First-principles data

With Boltzmann equation in r2SCAN, we obtain for Nd1 O3 Sc1 (Pnma, no. 62) a share of the lattice thermal conductivity that is tunnelling between modes at 300 K by the Boltzmann equation in r2SCAN of 7.93 %, a ratio of the best direction's lattice thermal conductivity to the worst's at 300 K by the Boltzmann equation in r2SCAN of 1.13, a lattice thermal conductivity in its worst direction at 300 K by the Boltzmann equation in r2SCAN of 4.96 W/(m K), a mean width of the phonons, as a share of their frequency, at 300 K by the Boltzmann equation in r2SCAN of 2.45 % and a mean lattice thermal conductivity in r2SCAN at 300 K of 5.21 W/(m K).
Calculations on Ba2 La2 O5 (Cmce, no. 64) with Boltzmann equation in r2SCAN yield a share of the lattice thermal conductivity that is tunnelling between modes at 300 K by the Boltzmann equation in r2SCAN of 29.37 %, a ratio of the best direction's lattice thermal conductivity to the worst's at 300 K by the Boltzmann equation in r2SCAN of 1.27, a lattice thermal conductivity in its worst direction at 300 K by the Boltzmann equation in r2SCAN of 1.53 W/(m K), a mean width of the phonons, as a share of their frequency, at 300 K by the Boltzmann equation in r2SCAN of 5.68 % and a mean lattice thermal conductivity in r2SCAN at 300 K of 1.76 W/(m K).